Relaxed structures from a DFT study of Co substituting for Al at the coincidence interface of Al-terminated θ-CuAl2(001) with Ta-terminated WC-type TaN(0001)

They can include metastable forms and reference structures, such as a clean host or a free molecule. Learned potentials proposed many of the starting structures, and made any amorphous part.

A slab (Al62Cu31N45Ta60), relaxed in r2SCAN with the first 48 atoms held:
198
Lattice="6.0007 6.0007 0 -12.0015 6.0007 0 0 0 35.52" pbc="T T F"
N 1.68 2.054 13.746
N -9.531 5.256 13.701
N -1.928 5.659 13.749
N 5.671 6.046 13.747
N -4.745 6.469 13.737
N -7.523 7.259 13.728
N -5.535 9.249 13.729
N -1.137 2.862 13.8
N -3.934 3.651 13.75
N 3.668 4.057 13.757
N -6.737 4.447 13.77
N 0.883 4.844 13.791
N 2.879 6.842 13.792
N 0.071 7.654 13.776
N -2.721 8.462 13.771
Ta -2.366 4.076 15.233
Ta -5.137 4.861 15.187
Ta -7.973 5.676 15.172
Ta -0.339 6.023 15.22
Ta -10.721 6.429 15.155
Ta -3.154 6.846 15.186
Ta 1.687 8.048 15.224
Ta -8.712 8.436 15.191
Ta -3.969 9.682 15.174
Ta -6.727 10.421 15.196
Ta -1.525 1.22 15.271
Ta 0.488 3.234 15.269
Ta 2.478 5.23 15.32
Ta -5.948 7.657 15.251
Ta -1.124 8.832 15.311
Cu -6.841 4.748 17.242
Cu -3.059 8.53 17.239
Cu -9.945 7.494 17.337
Cu -5.804 11.642 17.342
Cu -2.603 2.602 17.419
Cu -0.912 4.29 17.423
Al -4.739 3.614 17.632
Al -9.335 5.018 17.601
Al -1.927 6.425 17.613
Al -4.758 6.456 17.589
Al 0.818 6.852 17.598
Al -8.035 9.699 17.561
Al -7.471 7.071 17.698
Al -5.394 9.16 17.7
Al -0.283 1.967 17.804
Al 1.44 4.119 17.8
Al 3.557 6.237 17.795
Al -1.16 8.836 18.72
Ta -1.534 1.257 6.514
Ta 0.467 3.257 6.513
Ta -2.331 4.054 6.514
Ta -5.13 4.853 6.507
Ta 2.467 5.257 6.514
Ta -7.932 5.655 6.5
Ta -0.331 6.055 6.515
Ta -10.735 6.458 6.503
Ta -3.13 6.854 6.507
Ta -5.932 7.655 6.5
Ta 1.669 8.055 6.515
Ta -8.735 8.458 6.504
Ta -1.13 8.854 6.508
Ta -3.931 9.655 6.5
Ta -6.734 10.458 6.504
N 1.665 2.059 7.98
N -1.133 2.856 7.989
N -3.932 3.654 7.987
N 3.665 4.059 7.981
N -6.732 4.454 7.979
N 0.867 4.856 7.99
N -9.534 5.257 7.973
N -1.931 5.655 7.987
N 5.665 6.059 7.98
N -4.732 6.455 7.978
N 2.867 6.857 7.99
N -7.534 7.258 7.973
N 0.069 7.655 7.988
N -2.731 8.455 7.979
N -5.534 9.258 7.973
Ta -1.528 1.251 9.416
Ta 0.472 3.252 9.416
Ta -2.326 4.05 9.414
Ta -5.126 4.849 9.405
Ta 2.473 5.252 9.417
Ta -7.927 5.65 9.396
Ta -0.326 6.05 9.416
Ta -10.729 6.452 9.399
Ta -3.126 6.85 9.405
Ta -5.927 7.651 9.397
Ta 1.674 8.05 9.416
Ta -8.729 8.453 9.401
Ta -1.125 8.849 9.409
Ta -3.927 9.65 9.396
Ta -6.729 10.452 9.401
N -9.531 5.253 10.846
N 1.667 2.058 10.859
N -1.131 2.853 10.879
N -3.93 3.651 10.87
N 3.667 4.057 10.863
N -6.73 4.449 10.861
N 0.871 4.853 10.88
N -1.928 5.653 10.87
N 5.666 6.056 10.86
N -4.731 6.454 10.858
N 2.87 6.853 10.88
N -7.53 7.255 10.851
N 0.07 7.653 10.875
N -2.726 8.454 10.861
N -5.532 9.254 10.851
Ta -1.529 1.252 12.337
Ta 0.471 3.252 12.336
Ta -2.327 4.05 12.325
Ta -5.129 4.849 12.311
Ta 2.473 5.251 12.34
Ta -7.926 5.649 12.294
Ta -0.324 6.051 12.329
Ta -10.731 6.453 12.293
Ta -3.126 6.853 12.311
Ta -5.928 7.652 12.303
Ta 1.672 8.048 12.33
Ta -8.728 8.454 12.305
Ta -1.127 8.85 12.333
Ta -3.925 9.65 12.295
Ta -6.73 10.452 12.306
Cu -3.779 1.955 19.336
Cu -9.159 8.406 19.321
Cu -6.72 10.824 19.316
Cu -6.259 5.256 19.444
Cu -0.31 5.457 19.366
Cu -3.548 7.964 19.451
Al -2.264 3.929 19.856
Al -10.616 6.297 19.862
Al -1.484 1.14 20.362
Al 0.54 3.178 20.382
Al -7.408 7.186 20.641
Al -2.662 10.331 20.624
Al -5.49 3.158 20.739
Al 3.421 4.258 20.731
Al -4.191 5.909 20.722
Al -5.466 9.113 20.656
Al 1.561 6.117 20.75
Al -1.449 7.212 20.777
Cu -9.524 8.072 21.645
Cu -6.39 11.22 21.641
Cu -3.421 2.213 21.69
Cu -0.517 5.146 21.743
Cu -6.468 5.188 21.811
Cu -3.474 8.166 21.833
Al 0.429 1.256 22.826
Al 1.525 4.173 22.904
Al 3.495 6.15 22.88
Al -7.39 9.117 22.919
Al -1.474 3.172 22.954
Al -4.38 4.227 22.996
Al -8.55 6.073 22.979
Al -5.473 7.23 23.031
Al 0.456 7.253 23.021
Al -1.468 9.173 23.001
Al -2.517 6.141 23.095
Al -4.464 10.148 23.081
Cu -9.49 8.148 24.029
Cu -6.506 11.217 24.039
Cu -3.484 2.122 24.129
Cu -6.459 5.203 24.199
Cu -0.448 5.196 24.192
Cu -3.464 8.176 24.294
Cu -2.677 4.31 24.985
Al -1.472 1.21 25.229
Al 0.45 3.022 25.215
Al 3.462 4.206 25.187
Al -10.457 6.118 25.183
Cu -5.659 9.1 25.225
Al -5.32 3.277 25.342
Al 1.58 6.123 25.348
Al -7.41 7.284 25.252
Al -1.359 7.407 25.346
Al -8.513 4.267 25.38
Al -4.37 6.129 25.419
Cu -9.473 8.147 26.454
Cu -6.51 11.197 26.457
Al -0.746 5.105 26.622
Cu -6.465 5.201 26.616
Cu -3.536 2.089 26.751
Cu -3.42 8.179 26.787
Al -3.296 4.494 27.376
Al -5.728 7.551 27.433
Al -4.497 10.333 27.352
Al -1.233 2.663 27.523
Al 3.514 5.95 27.52
Al 1.511 3.971 27.584
Al -7.586 9.282 27.582
Al 0.732 0.993 27.663
Al -8.427 6.402 27.76
Al -5.504 3.142 28.037
Al 1.028 6.51 28.087
Al -1.493 7.184 28.173
Al -2.032 9.806 28.163
Al -3.832 6.532 28.928
Al -6.235 5.477 29.197

A slab (Al61CoCu31N45Ta60), relaxed in r2SCAN with the first 48 atoms held:
198
Lattice="6.0007 6.0007 0 -12.0015 6.0007 0 0 0 35.52" pbc="T T F"
N 1.68 2.054 13.746
N -9.531 5.256 13.701
N -1.928 5.659 13.749
N 5.671 6.046 13.747
N -4.745 6.469 13.737
N -7.523 7.259 13.728
N -5.535 9.249 13.729
N -1.137 2.862 13.8
N -3.934 3.651 13.75
N 3.668 4.057 13.757
N -6.737 4.447 13.77
N 0.883 4.844 13.791
N 2.879 6.842 13.792
N 0.071 7.654 13.776
N -2.721 8.462 13.771
Ta -2.366 4.076 15.233
Ta -5.137 4.861 15.187
Ta -7.973 5.676 15.172
Ta -0.339 6.023 15.22
Ta -10.721 6.429 15.155
Ta -3.154 6.846 15.186
Ta 1.687 8.048 15.224
Ta -8.712 8.436 15.191
Ta -3.969 9.682 15.174
Ta -6.727 10.421 15.196
Ta -1.525 1.22 15.271
Ta 0.488 3.234 15.269
Ta 2.478 5.23 15.32
Ta -5.948 7.657 15.251
Ta -1.124 8.832 15.311
Cu -6.841 4.748 17.242
Cu -3.059 8.53 17.239
Cu -9.945 7.494 17.337
Cu -5.804 11.642 17.342
Cu -2.603 2.602 17.419
Cu -0.912 4.29 17.423
Al -4.739 3.614 17.632
Al -9.335 5.018 17.601
Al -1.927 6.425 17.613
Al -4.758 6.456 17.589
Al 0.818 6.852 17.598
Al -8.035 9.699 17.561
Al -7.471 7.071 17.698
Al -5.394 9.16 17.7
Al -0.283 1.967 17.804
Al 1.44 4.119 17.8
Al 3.557 6.237 17.795
Al -1.16 8.836 18.72
Ta -1.534 1.257 6.513
Ta 0.467 3.257 6.513
Ta -2.331 4.054 6.514
Ta -5.13 4.853 6.507
Ta 2.467 5.257 6.514
Ta -7.932 5.655 6.5
Ta -0.331 6.055 6.515
Ta -10.735 6.457 6.503
Ta -3.13 6.854 6.507
Ta -5.932 7.655 6.5
Ta 1.669 8.055 6.515
Ta -8.734 8.458 6.504
Ta -1.129 8.854 6.508
Ta -3.931 9.655 6.5
Ta -6.734 10.458 6.504
N 1.665 2.059 7.98
N -1.133 2.856 7.989
N -3.932 3.654 7.987
N 3.665 4.059 7.981
N -6.732 4.454 7.979
N 0.868 4.856 7.99
N -9.534 5.257 7.973
N -1.931 5.655 7.987
N 5.665 6.059 7.98
N -4.732 6.455 7.978
N 2.868 6.856 7.99
N -7.534 7.257 7.973
N 0.069 7.655 7.988
N -2.731 8.455 7.979
N -5.534 9.258 7.973
Ta -1.528 1.251 9.416
Ta 0.472 3.252 9.415
Ta -2.326 4.05 9.414
Ta -5.126 4.849 9.405
Ta 2.473 5.251 9.417
Ta -7.927 5.65 9.396
Ta -0.326 6.05 9.416
Ta -10.729 6.452 9.398
Ta -3.126 6.85 9.405
Ta -5.927 7.65 9.397
Ta 1.674 8.05 9.416
Ta -8.729 8.452 9.401
Ta -1.125 8.849 9.409
Ta -3.927 9.65 9.396
Ta -6.729 10.452 9.401
N -9.531 5.253 10.846
N 1.668 2.058 10.859
N -1.13 2.853 10.879
N -3.93 3.651 10.87
N 3.667 4.057 10.863
N -6.73 4.449 10.861
N 0.871 4.853 10.88
N -1.928 5.653 10.87
N 5.666 6.056 10.86
N -4.731 6.454 10.858
N 2.871 6.853 10.88
N -7.53 7.255 10.851
N 0.07 7.653 10.875
N -2.726 8.454 10.861
N -5.532 9.254 10.851
Ta -1.529 1.252 12.337
Ta 0.471 3.251 12.336
Ta -2.327 4.05 12.325
Ta -5.129 4.849 12.31
Ta 2.473 5.251 12.34
Ta -7.926 5.648 12.295
Ta -0.324 6.051 12.329
Ta -10.731 6.453 12.293
Ta -3.126 6.852 12.31
Ta -5.928 7.652 12.303
Ta 1.673 8.048 12.329
Ta -8.728 8.453 12.305
Ta -1.126 8.85 12.333
Ta -3.925 9.65 12.295
Ta -6.73 10.452 12.305
Cu -3.773 1.952 19.337
Cu -9.155 8.417 19.309
Cu -6.72 10.821 19.31
Cu -6.285 5.256 19.444
Cu -0.34 5.456 19.383
Cu -3.526 7.986 19.461
Al -2.262 3.92 19.852
Al -10.615 6.308 19.857
Al -1.472 1.148 20.352
Al 0.533 3.202 20.389
Al -7.406 7.205 20.627
Al -2.673 10.319 20.598
Al -5.488 3.148 20.724
Al 3.383 4.304 20.697
Al -4.228 5.953 20.701
Al -5.446 9.128 20.653
Al 1.522 6.138 20.76
Al -1.439 7.232 20.8
Cu -9.518 8.1 21.623
Cu -6.406 11.223 21.629
Cu -3.399 2.217 21.684
Cu -6.494 5.193 21.798
Cu -0.529 5.168 21.798
Cu -3.476 8.176 21.87
Al 0.421 1.28 22.739
Al -4.375 4.22 22.908
Al 1.499 4.179 22.913
Al -8.606 6.084 22.913
Al 3.474 6.135 22.877
Al -7.461 9.157 22.853
Al -1.449 3.181 22.964
Al -2.544 6.135 23.035
Al 0.472 7.228 23.032
Al -5.518 7.275 22.987
Al -1.46 9.144 22.998
Al -4.501 10.13 23.078
Cu -9.509 8.183 24.038
Cu -6.546 11.252 24.041
Cu -3.47 2.132 24.083
Cu -6.446 5.212 24.15
Cu -0.536 5.239 24.326
Cu -3.436 8.081 24.452
Cu -5.956 9.029 24.917
Al -10.56 6.263 25.063
Al 0.53 3.072 25.236
Al -2.662 10.294 25.225
Al -1.436 1.183 25.275
Al 3.627 4.047 25.345
Al 1.703 5.948 25.274
Al -7.707 7.074 25.289
Al -4.857 3.742 25.448
Cu -2.103 3.648 25.5
Al -0.804 7.794 25.474
Al -2.749 5.995 25.808
Al -5.188 6.896 25.849
Cu -6.648 5.082 26.509
Cu -3.508 1.948 26.568
Cu -6.228 11.101 26.566
Cu -9.35 7.967 26.83
Al -0.551 4.937 26.898
Cu -4.338 9.051 26.906
Al -6.84 8.896 27.379
Al 0.362 1.424 27.483
Al 1.873 4.124 27.525
Al -9.909 5.439 27.503
Co 0.138 8.875 27.494
Al 3.753 6.007 27.614
Al -3.706 4.177 27.799
Al -2.079 9.647 27.917
Al 1.099 6.725 28.014
Al -1.665 2.722 28.106
Al -1.472 7.114 28.078
Al -7.642 6.61 28.234
Al -4.094 6.901 28.31
Al -5.877 4.877 28.948

A slab (Al62Cu31N45Ta60), relaxed in r2SCAN with the first 48 atoms held:
198
Lattice="6.0007 6.0007 0 -12.0015 6.0007 0 0 0 35.52" pbc="T T F"
N 1.68 2.054 13.746
N -9.531 5.256 13.701
N -1.928 5.659 13.749
N 5.671 6.046 13.747
N -4.745 6.469 13.737
N -7.523 7.259 13.728
N -5.535 9.249 13.729
N -1.137 2.862 13.8
N -3.934 3.651 13.75
N 3.668 4.057 13.757
N -6.737 4.447 13.77
N 0.883 4.844 13.791
N 2.879 6.842 13.792
N 0.071 7.654 13.776
N -2.721 8.462 13.771
Ta -2.366 4.076 15.233
Ta -5.137 4.861 15.187
Ta -7.973 5.676 15.172
Ta -0.339 6.023 15.22
Ta -10.721 6.429 15.155
Ta -3.154 6.846 15.186
Ta 1.687 8.048 15.224
Ta -8.712 8.436 15.191
Ta -3.969 9.682 15.174
Ta -6.727 10.421 15.196
Ta -1.525 1.22 15.271
Ta 0.488 3.234 15.269
Ta 2.478 5.23 15.32
Ta -5.948 7.657 15.251
Ta -1.124 8.832 15.311
Cu -6.841 4.748 17.242
Cu -3.059 8.53 17.239
Cu -9.945 7.494 17.337
Cu -5.804 11.642 17.342
Cu -2.603 2.602 17.419
Cu -0.912 4.29 17.423
Al -4.739 3.614 17.632
Al -9.335 5.018 17.601
Al -1.927 6.425 17.613
Al -4.758 6.456 17.589
Al 0.818 6.852 17.598
Al -8.035 9.699 17.561
Al -7.471 7.071 17.698
Al -5.394 9.16 17.7
Al -0.283 1.967 17.804
Al 1.44 4.119 17.8
Al 3.557 6.237 17.795
Al -1.16 8.836 18.72
Ta -1.534 1.257 6.513
Ta 0.467 3.257 6.513
Ta -2.331 4.054 6.514
Ta -5.13 4.853 6.507
Ta 2.467 5.257 6.514
Ta -7.932 5.655 6.5
Ta -0.331 6.055 6.515
Ta -10.735 6.457 6.503
Ta -3.13 6.854 6.507
Ta -5.932 7.655 6.5
Ta 1.669 8.055 6.515
Ta -8.734 8.458 6.504
Ta -1.129 8.854 6.508
Ta -3.931 9.655 6.5
Ta -6.734 10.458 6.504
N 1.665 2.059 7.98
N -1.133 2.856 7.989
N -3.932 3.654 7.987
N 3.665 4.059 7.981
N -6.732 4.454 7.979
N 0.868 4.856 7.99
N -9.534 5.257 7.973
N -1.931 5.655 7.987
N 5.665 6.059 7.98
N -4.732 6.455 7.978
N 2.867 6.856 7.99
N -7.534 7.257 7.973
N 0.069 7.655 7.988
N -2.731 8.455 7.979
N -5.534 9.258 7.973
Ta -1.528 1.251 9.416
Ta 0.472 3.252 9.415
Ta -2.326 4.05 9.414
Ta -5.126 4.849 9.405
Ta 2.473 5.251 9.417
Ta -7.927 5.65 9.396
Ta -0.326 6.05 9.416
Ta -10.729 6.452 9.399
Ta -3.126 6.85 9.405
Ta -5.927 7.65 9.397
Ta 1.674 8.05 9.416
Ta -8.729 8.452 9.401
Ta -1.125 8.849 9.409
Ta -3.927 9.65 9.396
Ta -6.729 10.452 9.401
N -9.531 5.253 10.846
N 1.667 2.058 10.859
N -1.13 2.853 10.879
N -3.93 3.651 10.87
N 3.667 4.057 10.863
N -6.73 4.449 10.861
N 0.871 4.853 10.88
N -1.928 5.653 10.87
N 5.666 6.056 10.86
N -4.731 6.454 10.858
N 2.87 6.853 10.88
N -7.53 7.255 10.851
N 0.07 7.653 10.875
N -2.726 8.454 10.861
N -5.532 9.254 10.851
Ta -1.529 1.252 12.337
Ta 0.471 3.251 12.336
Ta -2.327 4.05 12.325
Ta -5.129 4.849 12.311
Ta 2.473 5.251 12.34
Ta -7.926 5.649 12.295
Ta -0.324 6.051 12.329
Ta -10.731 6.453 12.294
Ta -3.126 6.853 12.31
Ta -5.928 7.652 12.303
Ta 1.673 8.048 12.33
Ta -8.728 8.453 12.305
Ta -1.126 8.85 12.333
Ta -3.925 9.65 12.295
Ta -6.73 10.452 12.306
Cu -9.132 8.39 19.292
Cu -6.728 10.81 19.279
Cu -3.774 1.986 19.368
Cu -0.327 5.457 19.392
Cu -6.314 5.224 19.464
Cu -3.516 7.964 19.461
Al -2.283 3.954 19.897
Al -10.622 6.285 19.879
Al -1.503 1.141 20.349
Al 0.528 3.187 20.368
Al 3.363 4.303 20.648
Al -7.39 7.178 20.634
Al -5.451 9.112 20.611
Al -2.674 10.304 20.637
Al -4.281 5.971 20.721
Al -5.505 3.153 20.775
Al 1.515 6.168 20.785
Al -1.443 7.231 20.813
Cu -9.524 8.076 21.583
Cu -6.422 11.201 21.575
Cu -3.413 2.254 21.761
Cu -0.552 5.128 21.8
Cu -6.507 5.182 21.852
Cu -3.506 8.168 21.877
Al 0.42 1.237 22.703
Al 3.454 6.142 22.827
Al -7.431 9.111 22.76
Al 1.517 4.173 22.854
Al -8.627 6.074 22.929
Al -4.412 4.29 22.989
Al -2.53 6.183 23.044
Al -5.533 7.227 23.018
Al -1.402 3.139 23.061
Al 0.477 7.233 23.073
Al -1.535 9.158 23.069
Al -4.503 10.141 23.071
Cu -9.51 8.168 23.981
Cu -6.513 11.226 23.968
Cu -3.451 2.251 24.209
Cu -6.574 5.201 24.257
Cu -0.469 5.163 24.347
Cu -3.553 8.178 24.471
Cu -6.025 8.978 24.93
Al 3.562 4.183 25.022
Al -10.607 6.282 25.075
Al -1.518 1.012 25.178
Al -5.496 3.242 25.24
Al -1.331 7.342 25.246
Al -3.019 4.823 25.308
Al -7.748 7.094 25.327
Al 0.98 3.352 25.404
Al -2.747 10.32 25.411
Al 1.598 6.212 25.502
Al -5.068 6.65 25.702
Cu -1.348 3.24 25.827
Cu -6.697 11.171 26.644
Cu -3.649 2.367 26.702
Cu -6.658 4.977 26.717
Al -0.665 5.336 27.001
Cu -9.522 7.94 26.959
Cu -4.55 8.883 27.014
Al -7.08 8.815 27.304
Al 0.088 1.758 27.406
Al 2.598 4.351 27.506
Al -10.409 5.421 27.523
Al -2.885 7.003 27.453
Al -0.248 8.467 27.649
Al -4.299 4.579 27.797
Al 3.811 6.723 27.931
Al -8.059 6.401 28.204
Al -2.51 9.702 28.186
Al -1.964 3.402 28.309
Al 1.291 6.529 28.326
Al -5.473 6.925 28.428
Al -6.41 4.642 29.447

A slab (Al61CoCu31N45Ta60), relaxed in r2SCAN with the first 48 atoms held:
198
Lattice="6.0007 6.0007 0 -12.0015 6.0007 0 0 0 35.52" pbc="T T F"
N 1.68 2.054 13.746
N -9.531 5.256 13.701
N -1.928 5.659 13.749
N 5.671 6.046 13.747
N -4.745 6.469 13.737
N -7.523 7.259 13.728
N -5.535 9.249 13.729
N -1.137 2.862 13.8
N -3.934 3.651 13.75
N 3.668 4.057 13.757
N -6.737 4.447 13.77
N 0.883 4.844 13.791
N 2.879 6.842 13.792
N 0.071 7.654 13.776
N -2.721 8.462 13.771
Ta -2.366 4.076 15.233
Ta -5.137 4.861 15.187
Ta -7.973 5.676 15.172
Ta -0.339 6.023 15.22
Ta -10.721 6.429 15.155
Ta -3.154 6.846 15.186
Ta 1.687 8.048 15.224
Ta -8.712 8.436 15.191
Ta -3.969 9.682 15.174
Ta -6.727 10.421 15.196
Ta -1.525 1.22 15.271
Ta 0.488 3.234 15.269
Ta 2.478 5.23 15.32
Ta -5.948 7.657 15.251
Ta -1.124 8.832 15.311
Cu -6.841 4.748 17.242
Cu -3.059 8.53 17.239
Cu -9.945 7.494 17.337
Cu -5.804 11.642 17.342
Cu -2.603 2.602 17.419
Cu -0.912 4.29 17.423
Al -4.739 3.614 17.632
Al -9.335 5.018 17.601
Al -1.927 6.425 17.613
Al -4.758 6.456 17.589
Al 0.818 6.852 17.598
Al -8.035 9.699 17.561
Al -7.471 7.071 17.698
Al -5.394 9.16 17.7
Al -0.283 1.967 17.804
Al 1.44 4.119 17.8
Al 3.557 6.237 17.795
Al -1.16 8.836 18.72
Ta -1.534 1.257 6.514
Ta 0.467 3.257 6.513
Ta -2.331 4.054 6.514
Ta -5.13 4.853 6.507
Ta 2.467 5.257 6.514
Ta -7.932 5.655 6.5
Ta -0.33 6.055 6.515
Ta -10.735 6.457 6.503
Ta -3.13 6.854 6.507
Ta -5.932 7.655 6.5
Ta 1.67 8.055 6.515
Ta -8.734 8.458 6.504
Ta -1.129 8.854 6.508
Ta -3.931 9.655 6.5
Ta -6.734 10.458 6.504
N 1.665 2.059 7.98
N -1.133 2.856 7.989
N -3.932 3.654 7.987
N 3.666 4.058 7.981
N -6.732 4.454 7.979
N 0.868 4.856 7.99
N -9.534 5.257 7.973
N -1.931 5.655 7.987
N 5.665 6.058 7.98
N -4.732 6.455 7.978
N 2.868 6.856 7.99
N -7.534 7.257 7.973
N 0.069 7.655 7.988
N -2.731 8.455 7.979
N -5.534 9.258 7.973
Ta -1.528 1.251 9.416
Ta 0.472 3.252 9.416
Ta -2.326 4.049 9.414
Ta -5.126 4.849 9.405
Ta 2.473 5.251 9.417
Ta -7.927 5.65 9.396
Ta -0.326 6.05 9.416
Ta -10.729 6.452 9.399
Ta -3.125 6.85 9.405
Ta -5.927 7.65 9.397
Ta 1.674 8.05 9.416
Ta -8.729 8.452 9.401
Ta -1.125 8.849 9.409
Ta -3.926 9.65 9.396
Ta -6.729 10.452 9.401
N -9.531 5.253 10.846
N 1.668 2.058 10.859
N -1.13 2.853 10.879
N -3.93 3.651 10.87
N 3.667 4.057 10.863
N -6.73 4.449 10.861
N 0.871 4.853 10.88
N -1.928 5.653 10.87
N 5.666 6.056 10.86
N -4.731 6.454 10.858
N 2.871 6.853 10.88
N -7.53 7.255 10.851
N 0.07 7.653 10.875
N -2.726 8.453 10.861
N -5.531 9.254 10.851
Ta -1.528 1.252 12.337
Ta 0.471 3.251 12.337
Ta -2.327 4.05 12.325
Ta -5.129 4.849 12.31
Ta 2.473 5.251 12.34
Ta -7.926 5.649 12.295
Ta -0.324 6.051 12.329
Ta -10.73 6.453 12.293
Ta -3.126 6.852 12.311
Ta -5.928 7.651 12.303
Ta 1.673 8.048 12.329
Ta -8.728 8.454 12.305
Ta -1.126 8.85 12.333
Ta -3.925 9.65 12.295
Ta -6.73 10.452 12.305
Cu -9.168 8.396 19.342
Cu -6.754 10.857 19.291
Cu -3.778 1.961 19.37
Cu -0.29 5.43 19.38
Cu -3.574 7.928 19.397
Cu -6.324 5.248 19.461
Al -2.271 3.928 19.834
Al -10.651 6.314 19.862
Al -1.537 1.158 20.398
Al 0.546 3.174 20.414
Al -8.675 4.378 20.6
Al -5.48 9.161 20.585
Al 3.395 4.284 20.716
Al -4.226 5.896 20.678
Al -7.412 7.198 20.671
Al -1.454 7.173 20.737
Al -5.514 3.143 20.751
Al 1.53 6.12 20.8
Cu -6.407 11.253 21.61
Cu -9.517 8.104 21.702
Cu -3.503 8.195 21.709
Cu -3.5 2.193 21.798
Cu -0.561 5.086 21.773
Cu -6.494 5.182 21.84
Al 0.433 1.255 22.856
Al 3.445 6.128 22.864
Al -7.408 9.134 22.855
Al -1.506 9.144 22.938
Al -1.525 3.103 23.016
Al -4.414 4.217 23.003
Al 1.478 4.171 22.984
Al -8.552 6.105 23.027
Al -2.574 6.129 22.953
Al -5.524 7.218 22.958
Al -4.473 10.243 22.967
Al 0.369 7.158 23.066
Cu -3.557 8.22 24.076
Cu -6.511 11.24 24.055
Cu -6.386 5.141 24.244
Cu -9.527 8.144 24.158
Cu -3.682 2.186 24.295
Cu -0.592 5.118 24.277
Cu -5.784 9.049 24.884
Al 3.516 4.221 25.058
Al -1.66 1.002 25.243
Al -10.525 6.159 25.219
Al -2.605 10.179 25.275
Al 0.531 3.042 25.385
Al 1.442 6.023 25.413
Al -2.015 6.973 25.408
Al -7.511 7.201 25.35
Al -0.06 8.728 25.372
Cu -1.922 3.38 25.571
Al -4.83 6.945 25.777
Al -4.144 4.417 25.867
Cu -6.588 5.067 26.598
Cu -3.604 1.941 26.832
Cu -9.131 8.507 26.766
Al -0.873 5.088 26.931
Cu 5.575 5.719 26.925
Cu -4.502 10.277 26.911
Co -3.102 6.096 27.329
Al -6.696 9.217 27.263
Al 3.278 5.281 27.467
Al -1.029 2.064 27.709
Al -10.412 6.749 27.912
Al -5.512 3.167 28.108
Al 1.132 3.659 28.071
Al -8.362 4.262 28.101
Al -7.612 6.844 28.116
Al -1.458 7.522 28.078
Al -4.068 8.154 28.074
Al 1.012 6.391 28.196
Al -2.937 3.899 28.29
Al -5.099 5.691 28.533
